[r2SCAN meta-GGA] zincblende AlP [F-43m, #216]: position of the strongest Raman peak = 439 cm⁻¹, area percentage of the strongest Raman peak = 100, scattering efficiency of the strongest Raman line = 210 ×10⁻⁹ per cm per sr, total Raman efficiency S_tot = 210 ×10⁻⁹ per cm per sr, Tr(ε_∞)/3 = 7.33 [experimental value: electronic permittivity 7.5 (zinc-blende)]
[r2SCAN meta-GGA] Mg2ZnSb2 [P3m1]: optical permittivity ε_opt = 14.5, ε_ion = 19.3, refraction index = 3.81, Δn = 0.127, sub-bandgap reflectance = 0.341, electronic polarizability = 24.1 Å³ per formula unit
[r²SCAN+U] olivine FeMnO4Si: u_rms(Mn) along a at 298 K = 0.113 angstrom, r.m.s. amplitude of vibration of manganese parallel to the b axis at 298 K = 0.081 angstrom, rms vibrational amplitude of manganese in the c direction at 298 K = 0.075 angstrom, u_rms(Fe) along a at 298 K = 0.072 angstrom, r.m.s. amplitude of vibration of iron parallel to the b axis at 298 K = 0.079 angstrom, rms vibrational amplitude of iron in the c direction at 298 K = 0.081 angstrom
[r2SCAN meta-GGA] BaCu2SSe3Si [P1, #1] (remark: signs depend on the cell's orientation): NLO coefficient d11 = -33.0 pm/V, NLO coefficient d13 = 13.8 pm/V, NLO coefficient d22 = 12.6 pm/V, NLO coefficient d12 = -8.42 pm/V, NLO coefficient d16 = -3.47 pm/V, NLO coefficient d14 = 3.03 pm/V